First-principles data

formula	functional	remark	log10 of the tunneling current density at breakdown [A/cm²]
AlAs with a thickness of 1 µm and a doping concentration of 1 × 10¹⁵ cm⁻³	VASP (PBE)	an upper limit	-20
20-µm-thick zinc-blende BN drift layer with a doping concentration of 2×10¹⁵ cm⁻³	VASP (mBJ)	an upper limit	-20
10 µm of 3C-SiC, doped to 5e15 cm⁻³	VASP (mBJ)	an upper limit	-20
Ga₂AsP film of thickness 1.4 µm and doping density 1.5 × 10^16 cm^-3	VASP (mBJ)	an upper limit	-20
20 µm of 3C-AlN, doped to 4e15 cm⁻³	VASP (mBJ)	an upper limit	-20
InP film of thickness 1.4 µm and doping density 1.5 × 10^16 cm^-3	band-to-band tunnelling in the simulated diode, from HSE06-matched PBE bands	-	-11.4
10-micrometre-thick layer of 4H Al₃GaN₄ containing 8 × 10¹⁵ dopant atoms per cubic centimetre	Band-to-band tunnelling model with HSE06 gap and PBE momentum matrix elements	-	-12.3
GaInP₂ film of thickness 0.95 µm and doping density 3 × 10^16 cm^-3	VASP (mBJ)	an upper limit	-20
3C-Al₂GaInN₄ (thickness 10 µm, doping 1e16 cm⁻³)	Band-to-band tunnelling model with HSE06 gap and PBE momentum matrix elements	-	-10.8